| crystal | space group | system | functional | remark | result |
|---|---|---|---|---|---|
| wurtzite zinc(II) oxide | P63mc | vacancy-vacancy pair (V_O–V_O), net spin 1 μB at charge +3 and 0 μB at charge +2 | DD-r2SCAN | one charge is never the lowest (negative U); the pair isn't bound at some charges; such barriers missed their lab check, and real ones can be far lower | non-radiative electron-capture barrier by Marcus theory, starting from charge state +3 0.35 eV; classical barrier for hole capture at charge state +2 (configuration-coordinate diagram) 0.01 eV; Marcus activation energy for hole capture by the defect in charge state +2 0.00 eV |
| α-gallium(III) oxide | R-3c | Al substitutional on Ga (Al_Ga), neutral, 1e20 defects/cm³ | HSE06 (partly with r2SCAN force constants) + T-matrix and Boltzmann transport | the same calculation in r2SCAN missed its lab check | mean phonon-defect scattering rate at 1.5 THz (mass perturbation only) 0.089 ns⁻¹; mean phonon-defect scattering rate at 2 THz (mass perturbation only) 0.29 ns⁻¹; mean phonon-defect scattering rate at 3 THz (mass perturbation only) 1.6 ns⁻¹; mean phonon-defect scattering rate at 4 THz (mass perturbation only) 8.1 ns⁻¹; mean phonon-defect scattering rate at 6 THz (mass perturbation only) 33 ns⁻¹; mean phonon-defect scattering rate at 8 THz (mass perturbation only) 43 ns⁻¹ |
| non-crystalline Al2O3 carrying 7.2 OH per nm² of surface | - | Si atom (in SiH2; bonded to 2 H, and to O and Al of the surface) of reacted SiH2 (turned into H3OSi (with OH from the slab, on Al)), coverage 0.90 per nm² | r2SCAN ΔSCF on r2SCAN+rVV10 geometries | not checked against measurements; one small patch, and a learned potential made the glass; the surface is metastable, as it has a lower form; other products may be lower | Si 2p3/2 CLS relative to Si coordinated to 2 H in an isolated SiH2 molecule -2.85 eV; Si 2p3/2 CLS in the initial-state approximation, relative to Si bonded to 2 H in an isolated SiH2 molecule -0.98 eV; final-state relaxation contribution to the Si 2p3/2 chemical shift from silicon bonded to 2 hydrogen atoms in the free SiH2 molecule -1.87 eV |
| amorphous In-Ga-Zn oxide (In:Ga:Zn = 10:1:1) | - | O atom (bonded to 3 In and 1 Zn; 3.73 Å from the defect) at interstitial H (charge -1; as a hydroxyl; nearest metals Zn at 2.5 Å, In at 2.6 Å, In at 2.6 Å, In at 3.0 Å and In at 3.3 Å) | LAK on r2SCAN geometries | such values missed their lab check; a learned potential made the glass; it may ionize in a larger cell; metals trap two of the electrons, and in HSE06 such forms are almost never as stable as charge +1 | nuclear quadrupole coupling constant C_Q of ¹⁷O -0.81 MHz |
| aqueous cleavage of the Si-O bond of SiF2-O in the ring SiF2O(SiH2O)2 (a cluster model of strained SiO2) by F⁻ | - | 3 further explicit waters, etchant at 1 mol/L, associative path | DLPNO-CCSD(T)/CBS//B3LYP-D4 plus ωB97M-V/SMD solvation | this method missed its lab check; the change with temperature is unreliable | log10 of the per-bond transition state theory rate in s⁻¹ at 80 °C in 1 M etchant 3.6 |
| the fourth transition state in the aqueous cleavage of the Si-N bond of Si(OH)3-NH2 (a cluster model of silicon nitride) by OH⁻ with N(CH3)4⁺ | - | 3 further explicit waters, etchant at 1 mol/L, its parts already together, associative path; at this point: Si-N breaks | ωB97M-V/SMD//B3LYP-D4 | - | Wiberg bond order (WBO) of the silicon–nitrogen bond to the leaving group 0.20; IAO charge on the central Si atom 1.84 e; leaving-nitrogen IAO charge -0.80 e |
| an isolated pair of neutral P and Ta atoms | - | lowest electronic state found, head-on collision, by centre-of-mass energy | scalar-relativistic CCSD(T) | not checked against measurements; lacks spin-orbit coupling, which matters here; less sure, as one determinant describes the pair poorly | r_min at 100 eV 1.043 Å |
| single Ru impurity atom in a borosilicate glass of composition four B to 15 Si | - | charge 0, mean over cells | r2SCAN+rVV10 on r2SCAN geometries | not checked against measurements; the glass is a bond-switching model | Em (10 Å, from lowest-energy site) 1.15 eV |
| gaseous SiH2BrI⁻ | - | doublet, anion of: bromoiodosilane | ωB97X-D3(BJ) | - | net Hirshfeld charge on the Si atom 0.03 e; Hirshfeld net atomic charge on each hydrogen -0.11 e; net Hirshfeld charge on the Br atom -0.38 e; net Hirshfeld charge on the I atom -0.43 e; Hirshfeld spin density on Si 0.56; Hirshfeld atomic spin population of each H 0.03 |
| wurtzite AlN | P63mc | O on N's site, charge -1 | r²SCAN | such values missed their lab check, which had only other elements | initial-state Al 2p core-level shift ΔEB with respect to the perfect crystal for the atom at 1.7 Å from the defect centre -0.44 eV; initial-state Al 2p core-level shift (CLS) in binding energy vs. pristine bulk, mean over 2 atoms 1.8 Å from the defect centre -0.24 eV; initial-state Al 2p core-level binding-energy shift relative to the perfect crystal (single atom 2.8 Å from the defect center, lower value of the 2 inequivalent sites at that distance) -0.98 eV; initial-state Al 2p core-level binding energy shift relative to the pristine crystal, averaged over 2 atoms at 2.8 Å from the defect center (higher value of 2 inequivalent site types at that distance) -0.38 eV; initial-state Al 2p core-level shift ΔEB with respect to the perfect crystal for the atom at 3.0 Å from the defect centre -0.46 eV; initial-state Al 2p core-level shift ΔEB with respect to the perfect crystal for the atom at 4.4 Å from the defect centre -0.56 eV |
| amorphous carbon-doped silicon oxide (SiCOH) with a methyl/Si molar ratio of one third (represented by Si30C10O55H30) | - | one He atom, at one cell's lowest site, centred 3.09 Å from the nearest atom of the undisturbed glass, closest contact He to H 3.10 Å, at rest | r2SCAN+rVV10 | the glass is a bond-switching model | highest harmonic frequency from the guest-only partial Hessian 80 cm⁻¹ |
| heavily tin-doped 3C-SiC (F-43m) with 0.926% carbon-site substitution (4.5×10²⁰ cm⁻³) | - | periodic array of neutral dopants, at the undoped r2SCAN lattice, no spin-orbit coupling | TASK on r2SCAN geometries | the same calculation in HSE06 missed its lab check; other states lie between the host-like edges | computed change in the gap between the host-like VBM and CBM on doping 0.070 eV |